| Formula | Space group | Case | Functional | Theoretical E_g [eV] |
|---|---|---|---|---|
| ordered Ga2S2Se0.5Te0.5 | C2/m | under 12 GPa | rev-vdW-DF2 | 0.00 |